BaPbO₂ (space group P2₁/c); r2SCAN meta-GGA; effective mass of electrons 0.45 m0
La₈NTe₃S₃ (space group R3̄m); r2SCAN+rVV10 (remark: metallic, and in good metals electrons carry most of the heat); bulk/shear modulus ratio 1.86; compressional wave velocity 4.29 km/s; v_t 2.40 km/s; average elastic wave velocity v_m 2.67 km/s; characteristic Debye temperature Θ 255 K; minimum phonon thermal conductivity 0.52 W/(m·K)